Simulation summary

Task: estimate the MS2 result for WMn2 (#227).
Answer: density of states within about 0.2 eV of the Fermi level 1.109 states/eV per atom

Task: estimate the rVV10 result for C2H5NO2 (#1) (at 4 GPa).
Answer: theoretical smallest direct gap 4.841 eV

Q: What does PET-OMAD-S (machine-learned potential) give for CuAuInAlTe4 (#82) (under biaxial strain of +1.6% in the (110) plane)?
A: The energy relative to the unstrained cell is 3.984 meV/atom and the mean in-plane stress, positive in tension is 1.341 GPa.

Q: What does DFT (LDA) give for Mo3Cd (#223)?
A: The formation energy is 0.28 eV per atom.

Task: estimate the DFT (LDA) result for ZrCo5 (#216).
Answer: net magnetic moment 1.04 μB per atom

Q: What does PET-OMat-S (machine-learned potential) give for BAl3N2As2 (#35)?
A: The volume is 14.1 Å³ per atom.

Task: estimate the HSE06+D3 result for C6F15P (R-3) (at 6 GPa).
Answer: change in volume -19.75 %

Task: estimate the DFT-HSE06 result for YInHf2O7 (#74) (lattice fixed to that of YInIr2O7).
Answer: theoretical band gap 3.02 eV